{"compound": "triclinic GaAl3O6", "space_group": "P-1, No. 2", "system": "interstitial O, growth conditions most conducive to defect formation", "method": "r2SCAN with HSE06 band edges", "remark": "further charges may be stable", "formation energy with Fermi level at valence band top (charge 0) [eV]": 3.38, "formation energy with Fermi level at valence band top (charge -1) [eV]": 6.43, "formation energy with Fermi level at valence band top (charge -2) [eV]": 9.94}
{"compound": "orthorhombic BaHgSe2", "space_group": "Pmc21, No. 26", "system": "interstitial Se, growth conditions most conducive to defect formation", "method": "r2SCAN+rVV10 with HSE06 band edges", "remark": "further charges may be stable", "formation energy with Fermi level at valence band top (charge +2) [eV]": 0.16, "formation energy with Fermi level at valence band top (charge +1) [eV]": 0.53, "formation energy with Fermi level at valence band top (charge 0) [eV]": 0.96, "formation energy with Fermi level at valence band top (charge -2) [eV]": 3.96}
{"compound": "tetragonal SrMg3SiN4", "space_group": "I41/a, No. 88", "system": "O replacing N, 16f (0.09, 0.09, 0.95), growth conditions giving the lowest defect formation energy", "method": "r2SCAN with HSE06 band edges", "formation energy with Fermi level at valence band top (charge +1) [eV]": -1.62}
{"compound": "monoclinic K3PaSn2S6", "space_group": "C2/m, No. 12", "system": "Zr replacing Pa, growth conditions most conducive to defect formation", "method": "r2SCAN+rVV10 with HSE06 band edges", "formation energy with Fermi level at valence band top (charge +1) [eV]": 1.63, "formation energy with Fermi level at valence band top (charge 0) [eV]": 0.92, "formation energy with Fermi level at valence band top (charge -1) [eV]": 0.94}
{"compound": "Lu2Ge2O7", "space_group": "P-1", "system": "interstitial H, in the growth that favours it most", "method": "r2SCAN with HSE06 band edges", "formation energy with Fermi level at valence band top (charge +1) [eV]": -2.22, "formation energy with Fermi level at valence band top (charge -1) [eV]": 5.07}
{"compound": "orthorhombic SrCaMgSbAs", "space_group": "Cmc21, No. 36", "system": "Li replacing Sr, growth conditions most conducive to defect formation", "method": "r2SCAN+rVV10 with HSE06 band edges", "formation energy with Fermi level at valence band top (charge 0) [eV]": 2.29, "formation energy with Fermi level at valence band top (charge -1) [eV]": 2.34}
{"compound": "tetragonal Cu2InBSe4", "space_group": "I-4, No. 82", "system": "Si replacing B, growth conditions most conducive to defect formation", "method": "r2SCAN with HSE06 band edges", "formation energy with Fermi level at valence band top (charge +1) [eV]": -0.12, "formation energy with Fermi level at valence band top (charge 0) [eV]": 1.59, "formation energy with Fermi level at valence band top (charge -1) [eV]": 3.40}
{"compound": "monoclinic Ti3O3N2", "space_group": "Cm, No. 8", "system": "Al replacing Ti, lattice site 2a (0 0 0), host decomposition products as atomic reservoirs", "method": "r2SCAN with HSE06 band edges", "remark": "further charges may be stable", "formation energy with Fermi level at valence band top (charge 0) [eV]": 2.42, "formation energy with Fermi level at valence band top (charge -1) [eV]": 2.81}